Simulation summary

When a (11-20)-oriented HfWN2 surface (P-6m2) (d_slab = 4.4 Å) is calculated with GGA-PBEsol, the E_vac − E_F is 3.70 eV.

When a (11-20)-oriented CoCuAl3 surface (P3m1) (d_slab = 6.1 Å) is calculated with optB86b-vdW, the E_vac − E_F is 4.79 eV.

We ran GGA-PBEsol on a (100)-oriented ordered CdSe0.5Te0.5 surface (P4/nmm) (d_slab = 6.3 Å) and found that its E_vac − E_F is 4.88 eV.

When a (100)-oriented rutile tungsten dioxide surface (d_slab = 5.0 Å) is calculated with GGA-PBE, the E_vac − E_F is 6.18 eV. In experiments on WO2 (P21/c), the work function is 4.95 eV.

We ran WC on a (001) thin film of magnesium oxide (approx. thickness 10 Å, Ni instead of the outermost Mg) and found that its E_vac − E_F is 4.54 eV.

When a (001) thin film of Sr2CuO4 (slab thickness of about 12 Å, indexed in the ordered cell, Sr atoms nearest the surface replaced with Ca) is calculated with DFT-LDA, the E_vac − E_F is 4.84 eV.

When a (110) thin film of CuZn (approx. thickness 8 Å, Ag instead of the outermost Cu) is calculated with rSCAN, the E_vac − E_F is 4.60 eV.

When the (111) surface of Pd (Fm-3m) (15.7 Å film) is calculated with GGA-PBEsol, the E_vac − E_F is 5.36 eV. In the lab, it shows a work function of 5.16 eV (single crystal, (111) face).

When a (010)-oriented ordered PtGe0.5Si0.5 surface (Pmc21) (d_slab = 18.3 Å) is calculated with GGA-PBE, the E_vac − E_F is 4.61 eV.

When a (010)-oriented CrVP2 surface (Imm2) (d_slab = 6.3 Å) is calculated with DFT-LDA, the E_vac − E_F is 5.01 eV.

When a (110) thin film of GaCo (approx. thickness 12 Å, Hf instead of the outermost Ga) is calculated with DFT-LDA, the E_vac − E_F is 4.38 eV.

When a (100)-oriented Pd2Au3 surface (C2/m) (d_slab = 12.1 Å) is calculated with rev-vdW-DF2, the E_vac − E_F is 5.26 eV.